Crystal; Symmetry; System; Functional; Remark; Result
tetragonal Ge₁₁Sn; #115; substitutional Al on the Ge site (site 1 of 6), 1 out of 44; GFN1-xTB (tight binding); -; calculated HOMO-LUMO gap 0.000 eV
orthorhombic AlAs₂In₃Sb₂; #25; substitutional Se on the As site (next to 4 In), 1 out of 8; DFT (PBEsol); -; calculated HOMO-LUMO gap 0.000 eV
hexagonal As₃AuCa₂Zn₂; #194; substitutional Sb on the As site (3-fold site), 1 out of 18; PBEsol+D3(BJ); -; calculated HOMO-LUMO gap 0.000 eV
hexagonal GaInS₃; #169; substitutional Ru on the Ga site, 1 out of 6; hybrid DFT (HSE06); -; calculated HOMO-LUMO gap 0.000 eV
orthorhombic BiIn₂IrO₈; #65; -; r2SCANh; not the ground state; "calculated HOMO-LUMO gap 1.177 eV; highest spin magnetic moment among all atomic sites 0.995 Bohr magnetons"
HfS₂Te₂Zr; -; substitutional Ti on the Hf site in a sheet, 1 out of 6; HSEsol; -; calculated HOMO-LUMO gap 0.055 eV
In3Ga3As4Sb2; Pm; neutral Ga vacancy (site 3 of 3), 24-atom cell; hybrid DFT (HSE06); -; calculated HOMO-LUMO gap 0.000 eV
trigonal Ga₃InSb₄; #156; neutral Ga-on-In antisite, 32-atom supercell; MS-PBEl; -; calculated HOMO-LUMO gap 0.000 eV
CdAt2; R-3m; neutral At-on-Cd antisite (site 1 of 2), 24-atom cell; PBEsol+SOC; -; calculated HOMO-LUMO gap 0.000 eV
orthorhombic Mo₂STe₃; #25; neutral Mo vacancy (site 2 of 4), 24-atom supercell; hybrid DFT (HSE06); -; calculated HOMO-LUMO gap 0.026 eV
monoclinic Hg₄Se₂Te₅Zn₃; #8; substitutional In on the Hg site (site 3 of 4), 1 out of 12; DFT (PBEsol); -; calculated HOMO-LUMO gap 0.000 eV
rhombohedral AlCoPtTi; #160; neutral Pt-on-Co antisite, 32-atom supercell; hybrid DFT (HSE06); -; calculated HOMO-LUMO gap 0.000 eV
triclinic BiBr₄Te₂; #2; substitutional I on the Te site (site 2 of 2), 1 out of 8; HSE06+D3(BJ); -; "calculated HOMO-LUMO gap 0.745 eV; net μ_spin per cell 1 Bohr magnetons; highest spin magnetic moment among all atomic sites 0.294 Bohr magnetons"
orthorhombic O₃SiZn; #72; substitutional Cu on the Zn site, 1 out of 8; hybrid DFT (HSE06); -; "calculated HOMO-LUMO gap 4.234 eV; net μ_spin per cell 1 Bohr magnetons; highest spin magnetic moment among all atomic sites 0.783 Bohr magnetons"
cubic Cu₄InSb; #216; neutral In-on-Cu antisite, 24-atom supercell; DFT (r2SCAN); -; calculated HOMO-LUMO gap 0.000 eV
antifluorite GeMg₂; #225; -; AM05; -; calculated HOMO-LUMO gap 0.064 eV
trigonal Pd₂Se₃Tl; #164; substitutional Pb on the Tl site, 1 out of 6; hybrid DFT (HSE06); -; calculated HOMO-LUMO gap 0.000 eV
hexagonal AsGa₃N₂; #186; neutral Ga vacancy (next to 4 N), 48-atom supercell; DFT (r2SCAN); -; calculated HOMO-LUMO gap 0.000 eV
stannite Cu₂Se₄SnZn; -; substitutional Co on the Cu site, 1 out of 8; DFT (r2SCAN); doubtful: the moment doesn't fit the electron count, so bands are partly filled on this k-mesh; calculated HOMO-LUMO gap 0.000 eV
trigonal AsGa₃NP; #156; neutral H interstitial, 48-atom supercell; hybrid DFT (HSE06); -; calculated HOMO-LUMO gap 0.000 eV
2H-Se₂W; -; substitutional Pt on the W site, dopant: Pt, 25%; hybrid DFT (HSE06); -; calculated HOMO-LUMO gap 0.000 eV
rhombohedral AlLaO₃; -; substitutional vanadium on the La site, 1 out of 8; hybrid DFT (HSE06); -; "calculated HOMO-LUMO gap 4.231 eV; net μ_spin per cell 2 Bohr magnetons; highest spin magnetic moment among all atomic sites 1.652 Bohr magnetons"
rhombohedral As₅In₈P₃; #160; neutral In vacancy (site 3 of 8), 48-atom supercell; hybrid DFT (HSE06); doubtful: the moment doesn't fit the electron count, so bands are partly filled on this k-mesh; "calculated HOMO-LUMO gap 0.000 eV; net μ_spin per cell 2.5 Bohr magnetons; highest spin magnetic moment among all atomic sites 0.462 Bohr magnetons"
Ga2SeTe2; Cc; P substituting for Se, 1 in 6; PBEsol+D3; -; calculated HOMO-LUMO gap 0.132 eV
monoclinic Sc₂Se₃; #15; substitutional Ti on the Sc site (site 1 of 2), 1 out of 12; DFT (PBEsol); -; calculated HOMO-LUMO gap 0.000 eV
AlN₃Ti₄ MAX phase; -; substitutional Cr on the Al site, dopant: Cr, 25%; optPBE-vdW; doubtful: the moment doesn't fit the electron count, so bands are partly filled on this k-mesh; calculated HOMO-LUMO gap 0.000 eV
orthorhombic Al₂MgO₄; #63; substitutional P on the Mg site, dopant: P, 10%; DFT-LDA; -; calculated HOMO-LUMO gap 0.798 eV
monoclinic AlAs₆Ga₂In₃; #5; -; DFT-LDA; -; calculated HOMO-LUMO gap 0.000 eV
rhombohedral Sb₂SnTe₄; #166; substitutional Bi on the Sn site, 1 out of 4; rVV10; -; calculated HOMO-LUMO gap 0.000 eV
monoclinic GaInN₃Sc; #8; neutral native Ga interstitial, 36-atom supercell; hybrid DFT (HSE06); -; calculated HOMO-LUMO gap 0.000 eV
trigonal Cd₃S₆Te₂Zn₅; #156; substitutional I on the S site (site 2 of 6), 1 out of 18; optPBE-vdW; -; calculated HOMO-LUMO gap 0.000 eV
rock-salt MgSe; #225; substitutional Nb on the Mg site, 1 out of 16; hybrid DFT (HSE06); -; "calculated HOMO-LUMO gap 1.248 eV; net μ_spin per cell 3 Bohr magnetons; highest spin magnetic moment among all atomic sites 2.059 Bohr magnetons"